Simulation summary

HSE06 gives C on O's site in alpha-Al2O3 [R-3c] (in its lowest form at each charge) (remark: not checked against measurements) a charge-state transition level (0/−1) referenced to the VBM of 3.76 eV, a pressure coefficient of the (0/-1) charge transition level with respect to the valence band edge of 10 meV/GPa and a pressure coefficient of the energy separation from the (0/-1) level up to the CBM of 41 meV/GPa.

r²SCAN gives aluminum [Fm3̄m, no. 225] (in compression along [111], other stresses relaxed) (remark: past the first instability in r2SCAN) a transverse strain along [11̄0] at 14% compressive strain of 7.6 %, a transverse strain along [11̄0] at 15% compressive strain of 8.8 % and a transverse strain along [11̄0] at 16% compressive strain of 10.2 %.

PBEsol on r2SCAN geometries gives a substitutional tin impurity at the nitrogen site in dititanium nitride [P4₂/mnm, no. 136] (rich limits set by the pure elements or spontaneous vacancies, ignoring other compounds) (remark: not checked against measurements) a defect formation energy of dissolved Sn, Ti-rich chemical potentials, bulk Sn reference of 5.31 eV and a defect formation energy of dissolved Sn, N-rich chemical potentials, bulk Sn reference of 9.73 eV.

ωB97M-V//r2SCAN+rVV10 predicts that N₂H₄ adsorbed on clean Ge(100)-(2×2), primitive cell, buckled dimers (coverage 0.78 per nm², intact) (remark: the same calculation in r2SCAN+rVV10 missed its lab check) has an adsorption energy E_ads (negative = exothermic) of -1.44 eV.

HSE06 ΔSCF on r2SCAN+rVV10 geometries predicts that a surface Zn atom (bonded to 4 O; 1.3 Å below the adsorbate-free surface's top heavy atom; one of 2 alike) beside reacted acetylacetone (enol) (split into C5H7O2 (on Zn) and H (on O)) on hydroxylated (0001) surface of wurtzite ZnO with 5.6 bridging OH groups per nm² (coverage 0.92 per nm²) (remark: the slab has an unscreened polarization field; the slab's own field lowers the top's lines by roughly 0.2 eV against the substrate's; other products may be lower) has a Zn 2p3/2 BE shift from the substrate signal of 0.53 eV.

PBEsol on r2SCAN+rVV10 geometries predicts that a free-standing (100) film of 6 cation layers cut from monoclinic (P21/c) ZrO2 (with 2 NH3 taken up on each face per 28 Å² cell) (remark: not checked against measurements) has a surface energy per unit area (mean of both faces, relative to the crystal and free NH3 at 0 K) of 0.3 J/m², an energy with respect to the bulk monoclinic (P21/c) phase and isolated NH₃ at 0 K of 95.0 meV per cation and an adsorption energy per NH₃ relative to the bare film (negative if favorable) of -1.095 eV.

ωB97M-V/SMD//B3LYP-D4 predicts that aqueous-phase scission of the silicon–oxygen bond in Si(OSiH₃)(OH)₂-OSiH₃ (a molecular model for SiO₂) by the HF₂⁻ ion (3 further explicit waters, etchant at 1 mol/L, associative path) (remark: this method missed its lab check) has a gas-phase electronic energy term in the Gibbs free energy barrier ΔG‡ at 25 °C of -108.7 kJ/mol, a ΔΔG‡_solv (continuum model, 25 °C) of 81.2 kJ/mol, a ΔZPE‡ at 25 °C of 12.1 kJ/mol, a thermal enthalpy contribution to ΔG‡ at 25 °C of -4.8 kJ/mol and an entropic barrier −TΔS‡ at 25 °C of 66.8 kJ/mol.

PBE0-D3(BJ)//ωB97X-D3(BJ) predicts that an intermediate of the gas-phase ligand exchange Pt(CH3)3Cp + AlH3 → PtH(CH3)2Cp + AlH2(CH3) (singlet, with both the old and the new bonds) (remark: not checked against measurements) has a relative enthalpy at 298 K (vs. separated reactants) of -37.4 kJ/mol.

HSE06 on r2SCAN geometries predicts that an In atom (bonded to 5 O at 2.07 to 2.19 Å) in amorphous In-Ga oxide (In:Ga = 3:1) (defect-free, quenched sample 3) (remark: such values missed their lab check, which had only other elements; a learned potential made the glass) has a ¹¹⁵In quadrupole coupling C_Q (eQV_zz/h) of 265 MHz.

rev-vdW-DF2//r2SCAN+rVV10 gives the reaction HfCp(NMe2)3 → Hf(C5H5)(NMe2)2* + NMe2* (HfCp(NMe2)3 = (cyclopentadienyl)tris(dimethylamido)hafnium) at a full inhibitor layer of butylphosphonic acid (bound by BuPO3H2 → PC4H10O3* + ½ H2; 5.4 per nm²) on clean (110) surface of tungsten (1.48 nm² cell) (remark: not checked against measurements; a surface atom is drawn up, over an unknown barrier; from a constrained structure, not a true saddle) a transition-state energy referenced to the reactants at infinite separation of 9.33 eV, an activation barrier from the adsorbed state of 9.93 eV and a transition-state energy difference between the inhibited and uninhibited surfaces (inhibited − uninhibited, each at its best site) of 11.71 eV.

r2SCAN+rVV10 predicts that the reaction O-H* + O-MoCl4* → (O)2MoCl3* + HCl (later ligand exchange; following O-H* + MoCl5 → O-MoCl4* + HCl; the grafted Mo is bonded to one O and one OH of the surface) on amorphous SiO₂ surface bearing 4.1 OH groups per nm² (1.45 nm² cell) (remark: one patch of a glass that a learned potential made) has a net charge of the reacting Mo atom from Bader analysis of the transition state of 2.38 e and a net charge of the reacting Cl atom from Bader analysis of the transition state of -0.49 e.

LAK on r2SCAN geometries predicts that an In atom (bonded to 4 O; 3.52 Å from the defect) at an O vacancy (charge 0; the missing O was bonded to 1 In, 1 Ga and 1 Zn; nearest metals Ga at 1.4 Å, In at 1.8 Å, Zn at 2.5 Å, In at 3.5 Å and In at 3.5 Å) in amorphous phase of In-Ga-Zn-O with 1:1:4 cation stoichiometry (remark: such values missed their lab check, which had only other elements; a learned potential made the glass) has a ¹¹⁵In quadrupole coupling C_Q (eQV_zz/h) of 276 MHz.

r2SCAN+SOC predicts that L12 TiIr3 [Pm-3m] (remark: not checked against measurements) has a squared Drude plasma energy of 30.2 eV².

LAK on r2SCAN geometries gives an O atom (bonded to 2 In and 2 Ga; to 1 In and 2 Ga without the defect; 2.60 Å from the defect) at interstitial H (charge +1; as a hydroxyl; nearest metals In at 2.6 Å, Ga at 2.8 Å, In at 2.8 Å, Ga at 3.0 Å and Ga at 3.0 Å) in a-In-Ga-O (cation ratio In:Ga = 1:1) (remark: such values missed their lab check; a learned potential made the glass) a ¹⁷O QCC (C_Q) of 3.77 MHz.

RPBE gives the Σ19 (532)[-111] symmetric tilt grain boundary in L12 Al3Sc (remark: not checked against measurements) a σ_GB (grain boundary energy) of 0.933 J/m².

rev-vdW-DF2 predicts that CH₂CHCH₂ on Si-terminated CoSi₂(111) with 16.1 preadsorbed Si atoms per nm² (1.12 nm² cell) has a minimum bond length from adsorbed-species carbon to surface silicon of 1.94 Å, a C-H bond length of the adsorbed species of 1.10 Å and a carbon–carbon bond length in the adsorbate of 1.55 Å.

CCSD(T)//ωB97X-D3(BJ) predicts that the reaction PbF₂(g) + e⁻ → PbF(g) + F⁻(g) (remark: not checked against measurements) has a thermodynamic threshold energy at 0 K of 1.13 eV.

HSE06 (partly with r2SCAN force constants) + T-matrix and Boltzmann transport gives substitutional yttrium in carbon [Fd3̄m, no. 227] (neutral, 1 unpaired electron, 1e20 defects/cm³) (remark: the same calculation in r2SCAN missed its lab check; leaves out scattering by the defect's spin or reorientation; from a small supercell, whose images affect the defect strongly; rough, as an atom is too loosely held to be harmonic) an average defect scattering rate of 4 THz phonons from mass contrast alone of 2.5 ns⁻¹, an average defect scattering rate of 6 THz phonons from mass contrast alone of 26 ns⁻¹, an average defect scattering rate of 8 THz phonons from mass contrast alone of 350 ns⁻¹, an average defect scattering rate of 12 THz phonons from mass contrast alone of 170 ns⁻¹, an average defect scattering rate of 16 THz phonons from mass contrast alone of 69 ns⁻¹ and an average defect scattering rate of 24 THz phonons from mass contrast alone of 75 ns⁻¹.

HSE06 on r2SCAN geometries predicts that an In atom (neighbours O at 2.15, 2.17, 2.17, 2.21, 2.24 and 2.31 Å; nearest metal Zn at 3.14 Å; 4.86 Å from the defect) at an O vacancy (charge +1; the missing O was bonded to 2 In and 1 Ga; nearest metals Ga at 1.7 Å, In at 2.2 Å, In at 2.4 Å, Ga at 3.2 Å and Zn at 3.4 Å) in amorphous In-Ga-Zn oxide (In:Ga:Zn = 3:1:2) (remark: a learned potential made the glass; it may ionize in a larger cell; this form is never the stable one in HSE06) has a s-orbital spin population in the atom's PAW sphere of 0.002 electrons, a p-orbital spin population in the atom's PAW sphere of 0.001 electrons and an on-site d spin population (PAW sphere) of 0.001 electrons.

rev-vdW-DF2 predicts that the reaction TiCpCl3* → TiCpCl2* + Cl* on Si-terminated C54-TiSi2(111) precovered with 18.4 Si per nm² (1.36 nm² cell) (remark: this method missed its lab check on clean surfaces' barriers; the surface itself rearranges; the layer rearranges into a lower form than its reference; an adsorbed state may be short-lived; the layer is metastable; only an estimate, as no saddle converged; a reactant or product has no intact minimum) has a reverse activation energy relative to the separately adsorbed products of 1.43 eV.

HSE06 gives a carbon divacancy in 3C-silicon carbide [F4̄3m, no. 216] (3C polytype, charge +1, spin 1/2, about Cs symmetry, nucleus: Si with 3 C at 1.87 to 1.91 Å and 1 Si at 2.63 Å, with the most spin, mean of 2 alike) a Voronoi spin population of the atom of 0.229 electrons, a s-orbital spin population in the atom's PAW sphere of 0.025 electrons, a p-orbital spin population in the atom's PAW sphere of 0.087 electrons and an integrated d spin density inside the atomic PAW sphere of 0.007 electrons.

PBE0-D3(BJ)//ωB97X-D3(BJ) predicts that the gas-phase dissociative electron attachment e⁻ + GaMe3(NCMe) → GaMe2(NCMe) + CH3⁻ (NCMe: acetonitrile) (remark: not checked against measurements) has a thermodynamic threshold energy at 0 K of 3.26 eV.

B2GP-PLYP-D3(BJ)//ωB97X-D3(BJ) predicts that gaseous WPhCl5 (name: pentachloro(phenyl)tungsten) (remark: not checked against measurements) has a vertical IP of 9.14 eV, an adiabatic ionization energy of 8.73 eV, a VEA of 3.48 eV, an adiabatic electron affinity (EA_a) of 3.75 eV and an anion vertical detachment energy of 3.84 eV.

transition-state theory on optB88-vdW//r2SCAN+rVV10 predicts that the reaction Mo(MeCp)(CO)2(NO) → Mo(CO)2(NO)* + MeCp* (Mo(MeCp)(CO)2(NO) = dicarbonyl(methylcyclopentadienyl)(nitrosyl)molybdenum) on amorphous TiO2 with 4.1 OH per nm² (1.46 nm² cell, gas at 10 Pa) (remark: r2SCAN+rVV10 missed its lab check on sticking probabilities; a lower path may exist; one patch of a glass that a learned potential made; the product can fall back, so it assumes a further step that takes 1 s; the saddle may be that of another motion; with estimated vibrations) has a lg(r_net / s⁻¹) per site, competing pathways excluded, T = 150 °C of -10.3, a lg(r_net / s⁻¹) per site, competing pathways excluded, T = 250 °C of -10.6, a lg(r_net / s⁻¹) per site, competing pathways excluded, T = 350 °C of -11.2 and a lg(r_net / s⁻¹) per site, competing pathways excluded, T = 450 °C of -11.7.